compound  symmetry  theory  result
Ca2Rh3PdGa4  P-4m2  r²SCAN  volume-normalised absorption cross-section of a small spherical particle in water over 400–700 nm 22 μm²/μm³; volume-normalised absorption cross-section of a small spherical particle in water over 700–1350 nm 4.4 μm²/μm³
tetragonal GaNi7As2Te2  I4/mmm, No. 139  r²SCAN  E_f -0.24 eV atom⁻¹
NaNdFeWO6  P21  r2SCAN+U  avg. Bader vol. (Na) 8.3 Å³; avg. Bader vol. (Nd) 15.5 Å³; avg. Bader vol. (Fe) 9.4 Å³; avg. Bader vol. (W) 8.6 Å³; avg. Bader vol. (O) 13.2 Å³
Ca3C3Se  P3m1  r²SCAN  E_f -0.73 eV atom⁻¹
MgNi7B3  I41/amd  r²SCAN  stiffness coefficient c11 337 GPa; stiffness coefficient c12 158 GPa; stiffness coefficient c13 159 GPa; stiffness coefficient c33 358 GPa; stiffness coefficient c44 80.9 GPa; stiffness coefficient c66 85.9 GPa
orthorhombic Pt2DySi  Pnma, No. 62  r²SCAN  lightness in the CIE L*a*b* color space 77; color coordinate a* -2; b* (CIELAB color) 3; colour coordinate C* (CIELAB) 3
GeAs2Te4  R-3m  r2SCAN+rVV10  Ge-site V_zz 0.81 ×10²¹ V/m²; η of the EFG at Ge 0.00; magnitude of the Ge quadrupole coupling constant 3.85 MHz; Ge NQR frequency ν_NQR (highest line) 0.642 MHz; As-site V_zz 0.28 ×10²¹ V/m²; η of the EFG at As 0.00
rhombohedral Al4Y3LaO12  R32, No. 155  r²SCAN  electron effective mass in the ab plane 2.2 m0; conduction-band effective mass along c 1.6 m0
CaMnAl9  P63/mmc  r²SCAN  stiffness coefficient c11 85.1 GPa; stiffness coefficient c12 74.0 GPa; stiffness coefficient c13 53.4 GPa; stiffness coefficient c33 146 GPa; stiffness coefficient c44 41.0 GPa
Rb3HfF7  Cm  r²SCAN  calculated energy gap 6.74 eV
tetragonal Ba4GeAs4  P42/nmc, No. 137  r2SCAN+rVV10  electron effective mass for density of states calculations 0.95 m0; effective density of states in the conduction band at 300 K 2.3e+19 per cm³; energy separation to the next conduction band 0.32 eV; hole effective mass 0.87 m0; hole DOS mass m_dh 1.5 m0; N_V (300 K) 4.7e+19 per cm³
hexagonal SnAgLu  P63mc, No. 186  r²SCAN  N(E_F) with SOC 0.13 per eV per atom
monoclinic Zn2O5S  C2/m, No. 12  r²SCAN  average electron effective mass 0.44 m0
monoclinic Al3Ag2La2  C2/m, No. 12  r²SCAN  atomic volume 22.7 A^3/atom
orthorhombic HfY3P4  Cmmm, No. 65  r²SCAN  atomic volume 21.4 A^3/atom
trigonal NiCd2Rb3Cl9  P-3m1, No. 164  r2SCAN+U+rVV10  mean combined spin moment of each Ni atom and the polarization it induces 2 Bohr magnetons
CaNiVO(PO4)2  Pnma  r2SCAN+U  mean combined spin moment of each Ni atom and the polarization it induces 2 Bohr magnetons; mean combined spin moment of each V atom and the polarization it induces 1 Bohr magnetons
Ca3Ni7B2  R-3m  r²SCAN  modulus of elasticity in shear 59.4 GPa; Young's modulus (Y) 152 GPa; negative ratio of transverse to axial strain 0.28; crystallographic density D_x 5.79 g/cm3; bulk modulus under hydrostatic loading 114 GPa; universal anisotropic index 0.21
CrHfTiO6  P42nm  r2SCAN+U  abs(m_spin) on Cr (SOC) 1.77 Bohr magnetons; net spin magnetic moment including spin–orbit interaction 2.00 μB per formula unit
monoclinic BeNaKCl4  P21/m, No. 11  r2SCAN+rVV10 shifted to the HSE06 gap  refractive index in the long-wavelength limit 1.63; high-frequency relative permittivity 2.64; real part of the complex refractive index at 589 nm 1.64; double refraction at long wavelengths 0.007; birefringence at 589 nm 0.007; Abbe number 54
tetragonal Cu3Ni  I4/mmm, No. 139  r²SCAN  real permittivity ε′ at 633 nm -9.9; ε_2 at 633 nm 18
triclinic Ti5Li3Na5O14  P1, No. 1  r²SCAN  per-atom electron population of the occupied Ti(3d) states 2.0; centroid of the occupied Ti 3d PDOS (E_VBM = 0) -2.75 eV; per-atom electron population of the occupied O(2p) states 5.0; centroid of the occupied O 2p PDOS (E_VBM = 0) -1.82 eV
orthorhombic Zn2Ag9Sc3  Immm, No. 71  r²SCAN  imaginary part of the dielectric constant due to interband transitions at 0.5 eV 105; imaginary part of the dielectric constant due to interband transitions at 0.75 eV 60; imaginary part of the dielectric constant due to interband transitions at 1 eV 37; imaginary part of the dielectric constant due to interband transitions at 1.25 eV 26; imaginary part of the dielectric constant due to interband transitions at 1.5 eV 16; imaginary part of the dielectric constant due to interband transitions at 2 eV 10
monoclinic ordered Rb1.5Na0.5ThTe3  C2/m, No. 12  r2SCAN+rVV10  centroid of the occupied Te 5s PDOS (E_VBM = 0) -9.81 eV; per-atom electron population of the occupied Te(5p) states 4.8; centroid of the occupied Te 5p PDOS (E_VBM = 0) -1.41 eV
monoclinic ScHo2Na3Se6  C2/m, No. 12  r2SCAN+rVV10  electron effective mass for density of states calculations 1.4 m0; effective density of states in the conduction band at 300 K 4e+19 per cm³; energy separation to the next conduction band 0.30 eV; hole effective mass 0.67 m0; hole DOS mass m_dh 1.4 m0; N_V (300 K) 4e+19 per cm³
orthorhombic Y10SiSb5  Pmc21, No. 26  r2SCAN+rVV10  density of states at the Fermi level 0.68 per eV per atom
orthorhombic Al8Ag3Ca3  Immm, No. 71  r²SCAN  stiffness coefficient c11 137 GPa; stiffness coefficient c12 45.7 GPa; stiffness coefficient c13 31.2 GPa; stiffness coefficient c22 109 GPa; stiffness coefficient c23 46.2 GPa; stiffness coefficient c33 121 GPa
Mg2Ni3Sn  R-3m  r²SCAN  avg. Bader vol. (Mg) 6.1 Å³; avg. Bader vol. (Ni) 18.2 Å³; avg. Bader vol. (Sn) 23.2 Å³
NiRh8  I4/mmm  r²SCAN  stiffness coefficient c11 485 GPa; stiffness coefficient c12 132 GPa; stiffness coefficient c13 199 GPa; stiffness coefficient c33 417 GPa; stiffness coefficient c44 178 GPa; stiffness coefficient c66 109 GPa
orthorhombic CuNi3  Pmmn, No. 59  r²SCAN  average Bader charge of Ni -0.01 e; average Bader charge of Cu 0.02 e
tetragonal Be4Cu3Co  P4/mmm, No. 123  r²SCAN  calculated energy gap 0.00 eV
Ag5ZnF8  I-4  r²SCAN  average electron effective mass 9.20 m0